MgPbGe2Cl14 (space group P-3, #147) by vdW-DF-cx → net magnetic moment μ 0.00 μ_B/atom
Lu3Pd (space group Pnma) by r²SCAN → net magnetic moment μ 0.13 μ_B/atom
YIr2Si2 (space group P4/nmm) by PBEsol → net magnetic moment μ 0.00 μ_B/atom
AlNiNd (space group Pnma, #62) by r²SCAN (remark: 4f moments left out) → net magnetic moment μ 0.00 μ_B/atom [measured: AlNiNd (Fe2P type, P-62m): saturation moment per atom 0.533 μB (printed per rare-earth atom)]